Simulation summary

| Compound | Symmetry | Case | Functional | Longest In–neighbour distance in the first coordination sphere [Å] | Lattice strain perpendicular to the (100) planes [%] |
|---|---|---|---|---|---|
| In2AlN3 | Cmc21 | -0.8% biaxial strain in the (100) plane | PBE | 2.188 | 0.613 |